Computed values

| Compound | Space group | Case | Method | Remark | Substitution energy [eV] |
|---|---|---|---|---|---|
| YSc₃In₂N₆ | P3̄m1 | substitutional Pb on the In site, 1-in-8 replacement | r2SCAN+SOC | doubtful: it includes the strain energy of another functional's geometry | 3.09 |
| TaNbCAs | P-3m1 | Si substituting for As, 1 in 8 | r²SCAN | - | 0.59 |
| Y₃Pd₂Ga | P4/mmm | substitutional Ti on the Y site (8-fold site), 1-in-12 replacement | PET-OMAD-S (machine-learned potential) | - | 1.22 |
| Ga2AsSb | P3m1 | Ge substituting for Ga (next to 4 Sb), 1 in 16 | LDA | doubtful: it includes the strain energy of another functional's geometry | 0.87 |